Calculated properties

crystal & space group & case & functional & result \\
\hline
GeSi$_5$ & P-3m1, #164 & -1% uniaxial strain along [0001] & GLLB-SC & electron band mass 0.28 mₑ \\
InTe$_2$ & P-3m1, #164 & - & r²SCAN & theoretical electronic band gap 0.00 eV \\
ScPt$_2$Ga & Cmcm, #63 & - & HSE06 & theoretical electronic band gap 0.00 eV \\
GeI$_3$ & R-3, #148 & - & rev-vdW-DF2 & volume 42.4 A^3/atom \\